We ran rev-vdW-DF2 on the dissociation of SiI2N(C(CH3)(NCH3))(CH3)* into Me-amd* and SiI2* on Si-terminated NiSi2(111) (Me-amd: N,N'-dimethylacetamidinate) (remark: this method missed its lab check; a reactant or product has no intact minimum) and found that its transition-state energy relative to the adsorbed reactant is 0.70 eV.

We ran r2SCAN on a substrate-free layer, 0.63 nm thick, parallel to the (110) plane of RuAl intermetallic (Pm-3m) (slab of 3 atomic layers, ordered Cl adlayer (7.9 atoms/nm²) on the top surface, 300 K, transport along [001]) (remark: not checked against measurements; magnetic here, unlike the bulk, perhaps spuriously; functionals differ widely on its moments; the adsorbed atoms are so close that they probably repel and overlap) and found that its ballistic conductance per unit width for a Fermi level shift of -0.2 eV is 9.24 G₀/nm, its ballistic conductance per unit width for a Fermi level shift of -0.1 eV is 8.03 G₀/nm, its ballistic conductance per unit width for a Fermi level shift of +0.1 eV is 5.77 G₀/nm and its ballistic conductance per unit width for a Fermi level shift of +0.2 eV is 5.07 G₀/nm.

We ran transition-state theory with Eckart tunneling on PBE0-D3(BJ)//ωB97X-D3(BJ) on the gas-phase reaction MoCl5 + H2O2 → Mo(OOH)Cl4 + HCl (remark: the same calculation in ωB97M-V missed its lab check on rates) and found that its log₁₀ of the second-order rate constant (cm³ molecule⁻¹ s⁻¹) in the infinite-pressure limit at 100 °C is -16.7, its log₁₀ of the second-order rate constant (cm³ molecule⁻¹ s⁻¹) in the infinite-pressure limit at 200 °C is -16.3, its log₁₀ of the second-order rate constant (cm³ molecule⁻¹ s⁻¹) in the infinite-pressure limit at 300 °C is -15.9 and its log₁₀ of the second-order rate constant (cm³ molecule⁻¹ s⁻¹) in the infinite-pressure limit at 400 °C is -15.7.

We ran r2SCAN-D4/SMD//B3LYP-D4 with 12 explicit outer waters on the reaction [TaOCl(OH)3(H2O)]⁻ + Cl⁻ + H⁺ ⇌ [TaCl2(OH)4]⁻ + H2O in aqueous solution (remark: not checked against measurements, and ωB97M-V/SMD's mean absolute error on binding constants is 1.8 log units) and found that its base-10 logarithm of the equilibrium constant at 25 °C is -3.4.

We ran PBEsol on the aluminum oxide Al2O3 (R-3c) (corundum-type, under pure shear stress along [0-111] on (01-12)) (remark: the same calculation in r2SCAN missed its lab check) and found that its τ_ideal (true shear stress, first peak) is 29.5 GPa.

When the gas-phase reaction SF5 → SF4 + F is calculated with ωB97M(2)//PBE0-D3(BJ) (remark: not checked against measurements), the ΔH_diss(298 K) of the bond is 154.8 kJ mol⁻¹.

When the gas-phase dissociation BF(OH2) → B(OH2) + F is calculated with ωB97M-V//ωB97X-D3(BJ) (remark: not checked against measurements; the neutral has a lower form), the dissociation energy at 0 K is 7.70 eV.

When the Ga_Mg defect in rutile F2Mg (P4_2/mnm) (using elemental reference phases for the atomic chemical potentials) is calculated with HSE06 (remark: not checked against measurements), the formation energy with the Fermi level at midgap is 3.23 eV, the equilibrium charge state for a mid-gap Fermi level is 1 e, the defect formation energy at the valence band maximum (q = +1) is -1.50 eV and the defect formation energy at the valence band maximum (q = -1) is 12.62 eV.

We ran r2SCAN+rVV10 on perovskite SrTiO3 with 1 Sr replaced by La and 1 Ti by Al in a supercell of 4 formula units ((111) epilayer, 0% biaxial strain, most stable atomic arrangement identified, sp. gr. P1) (remark: not checked against measurements; for one orientation of the dopants) and found that its strain energy relative to the unstrained cell is 0.6 meV per formula unit and its ⟨σ∥⟩ (tension positive) is -0.1 GPa.

When an isolated slab with 5 metal-atom layers built from bulk ferroelectric Pca21 HfO2 in the (011) orientation (uncapped clean surfaces, c-axis polar) is calculated with r2SCAN+rVV10 (remark: not checked against measurements), the cation sublattice layer spacing L1–L2 (L1 at the positive face of the polarization P) is 1.377 Å, the cation sublattice layer spacing L2–L3 (L1 at the positive face of the polarization P) is 1.959 Å, the cation sublattice layer spacing L3–L4 (L1 at the positive face of the polarization P) is 1.869 Å and the cation sublattice layer spacing L4–L5 (L1 at the positive face of the polarization P) is 1.536 Å.

When the gas-phase reaction RhCp(chd) + H2 → RhH(chd) + CpH (chd: 1,3-cyclohexadiene) is calculated with transition-state theory on r2SCAN-D4//PBE0-D3(BJ) (remark: not checked against measurements; the saddle lies below the separated products; oxidative addition wasn't searched), the log10 of the rate per molecule in s⁻¹ at a co-reactant partial pressure of 100 Pa and 200 °C is -16.0, the log10 of the rate per molecule in s⁻¹ at a co-reactant partial pressure of 100 Pa and 300 °C is -11.4 and the log10 of the rate per molecule in s⁻¹ at a co-reactant partial pressure of 100 Pa and 400 °C is -8.2.

When one Ru atom on a perfect GaS monolayer without a substrate is calculated with rev-vdW-DF2 on r2SCAN+rVV10 geometries (remark: not checked against measurements; the highest hop lies on one face, not in the crossing), the cross-layer diffusion barrier from the global-minimum site is 3.43 eV.

We ran PBEsol on the hcp Ru(0001) / 4 atomic planes of rock-salt TaN(001) / hcp Ru(0001) junction (listed from the bottom up, matched at 15:10:15 surface cells, strained by up to 1.8%, each crystal's close-packed rows turned from the last one's by 4° then 4°) (remark: the same calculation in r2SCAN missed its lab check; an idealized interface) and found that its work of adhesion between the TaN and the upper Ru is 3.82 J m-2.

We ran B2GP-PLYP-D3(BJ)//ωB97X-D3(BJ) on gaseous c-C3H6 (name: cyclopropane) and found that its vertical ionisation energy (VIE) is 10.84 eV and its ionization energy (adiabatic) is 9.67 eV.

We ran r2SCAN+rVV10//rev-vdW-DF2 on AlI2* → AlI* + I* on the Al-terminated θ-CuAl2(001) surface (remark: this method puts whole depositions too far uphill) and found that its reaction energy with each species adsorbed separately is 0.10 eV.

We ran optB88-vdW//rev-vdW-DF2 on the CH2C(OH)CHCO/Ru(0001) adsorption system (remark: the same calculation in rev-vdW-DF2 missed its lab check) and found that its adsorbate binding energy (negative = attractive) is -3.37 eV and its formation energy taking CH4(g), H2O(g) and H2(g) as reference states is 3.53 eV.

When an inhibitor layer of (3-aminopropyl)triethoxysilane (bound by APTES + H* → SiC7H18NO2* + C2H6O) on amorphous SiO2 with 4.1 OH per nm² (1.45 nm² cell) is calculated with ωB97M-V//r2SCAN+rVV10 (remark: r2SCAN+rVV10 missed its lab check on layers' densities and losses; one patch of a glass that a learned potential made; the slab has a lower form), the maximum coverage before sites run out or added molecules gain over 0.6 eV less than the first is 1.4 molecules per nm².

We ran CCSD(T)//ωB97X-D3(BJ) on the gas-phase dissociative electron attachment e⁻ + CClBrI → CBrI + Cl⁻ (remark: not checked against measurements) and found that its thermodynamic energy threshold E_thr at 0 K is -0.60 eV.

When the gas-phase DEA reaction HfCl3(NC4H8) + e⁻ → HfCl2(NC4H8)⁻ + Cl (ligand: pyrrolidino) is calculated with PBE0-D3(BJ)//ωB97X-D3(BJ) (remark: not checked against measurements), the thermodynamic energy threshold E_thr at 0 K is 4.55 eV.

We ran PBEsol on rescaled r2SCAN geometries on a pair of substitutional magnesium (replacing copper) and interstitial nitrogen atoms in Cu (Fm-3m) (supercell of 108 sites, pair distance 3.05 Å, 3 shared host neighbours, N with 6 neighbouring Cu) (remark: not checked against measurements) and found that its Eb (positive if bound) is 0.113 eV.

We ran r2SCAN on Ta substituting for Rh at the Σ5 (310)[001] symmetric tilt grain boundary in CsCl-type RhAl (one solute atom per 0.84 nm²) (remark: not checked against measurements) and found that its ΔW_sep per solute atom (Rice-Wang), solute at the most stable site of either fracture surface, negative for embrittlement is 0.57 eV, its change in the Griffith work of interfacial separation due to the solute (most stable site on either fracture surface) is 0.11 J m-2 and its fracture-surface segregation energy, lowest over the sites of both surfaces, relative to substitutional solute in bulk RhAl (negative = attractive) is -1.42 eV.

When the gas-phase reaction Pt(CH3)2(CO)2 + HCl → Pt(CH3)Cl(CO)2 + CH4 is calculated with PW6B95-D3(BJ)//ωB97X-D3(BJ) (remark: the same calculation in ωB97M-V missed its lab check on transition metals' reaction enthalpies), the reaction enthalpy ΔHr (298 K) is -106.5 kJ mol⁻¹.

When an O atom (bonded to 2 In, 1 Ga and 1 Zn; 2.97 Å from the defect) at interstitial H (charge -1; as H on metal; nearest metals Zn at 1.7 Å, Zn at 1.8 Å, In at 3.1 Å, In at 3.4 Å and Zn at 3.7 Å) in low-density non-crystalline InGaZnO4 (mass density 5.24 g/cm³) is calculated with HSE06 on r2SCAN geometries (remark: such values missed their lab check; a learned potential made the glass; the structure isn't a minimum in HSE06; usually not the lowest form at this charge; includes a lasting rearrangement of the glass), the C_Q(¹⁷O) is 3.07 MHz.

When the Ni_Si defect in sinoite (N2OSi2) (lowest-energy configuration for each charge state) is calculated with r2SCAN (remark: not checked against measurements), the E(1−/2−) - E_VBM is 3.06 eV, the pressure dependence of the (-1/-2) level above EV, d(ET − EV)/dP is 33 meV/GPa and the pressure coefficient of EC − ε(-1/-2) is 33 meV/GPa.